[HSE06] Cu4Pd in I4/m, tetragonal: formation enthalpy = -0.12 eV/atom
[r²SCAN+D3(BJ)] Mg2In2Se5 in P-3m1: formation enthalpy = -1.04 eV/atom
[r²SCAN] As2Ba3O8 in R-3m, rhombohedral: formation enthalpy = -2.53 eV/atom; vs experiment: formation enthalpy -3421 kJ/mol (298 K)
[MACE-MPA-0+D3(BJ) (machine-learned potential)] Zn2SnGe2O8 in C2/m: formation enthalpy = -1.74 eV/atom
[r²SCAN] NbCo4Ag in F-43m (remark: doubtful): formation enthalpy = 0.05 eV/atom
[PBEsol] As2Mg2Y in P-3m1, trigonal: formation enthalpy = -0.88 eV/atom
[PET-OMat-S (machine-learned potential)] Ag2InGaSe4 in I-4: formation enthalpy = -0.44 eV/atom
[r²SCAN] AgNb2 in I4/mmm, tetragonal: formation enthalpy = 0.13 eV/atom
[vdW-DF2] Rb2LiIrI2Br4 in C2/m: formation enthalpy = -1.36 eV/atom
[SevenNet-l3i5 (machine-learned potential)] Cl6CsI in R-3m, rhombohedral: formation enthalpy = -0.73 eV/atom
[SevenNet-0 (machine-learned potential)] Pd6GeSi2 in P-62m (remark: doubtful: it relaxed to a cell whose proportions differ from the given one's by over 8%): formation enthalpy = -0.62 eV/atom
[HSE06] AlB2-type B2Ta in P6/mmm, hexagonal (remark: doubtful: it includes the strain energy of another functional's geometry): formation enthalpy = -0.72 eV/atom; vs experiment: formation enthalpy -209.2 kJ/mol (hexagonal, 298 K)
[SCAN] MgCd2ZnTe4 in Cm (remark: doubtful: it includes the strain energy of another functional's geometry): formation enthalpy = -0.59 eV/atom
[r²SCAN] NaSr2TlCl6 in R3: formation enthalpy = -2.33 eV/atom
[r²SCAN] CrO6Sr2Ta in I4/m, tetragonal (remark: not the ground state): formation enthalpy = -3.16 eV/atom
[OFR2] K7O6Ta in R3, rhombohedral: formation enthalpy = -1.67 eV/atom